| Compound | Symmetry | Case | Theory | Calculated band-gap energy [eV] |
|---|---|---|---|---|
| BiSb2GaTe6 | Cm | sheet, 3 layers | HSE03 | 0.67 |
| CoNi2Te2 (010) surface | Ibam, orthorhombic | 15.5 Å thick film | GGA-PBEsol | 0.00 |
| Pb4SnS4Se (010) surface | Imm2, orthorhombic | 11.8 Å thick film | HISS+SOC | 1.49 |
| Tl2ZnSiTe4 | I-42m, tetragonal | - | HSE | 1.00 |
| Mg3Ru (100) surface | I4/mmm, tetragonal | 6.1 Å thick film | HSE | 0.00 |
| SrAg2SnS4 | I222, orthorhombic | - | HSE | 1.20 |
| SrCuBi (11-20) surface | P6_3/mmc, hexagonal | 4.6 Å thick film | GGA-PBEsol | 0.84 |
| Sc2TiRh3 (101) surface | P4/mmm, tetragonal | 11.9 Å thick film | r²SCAN | 0.00 |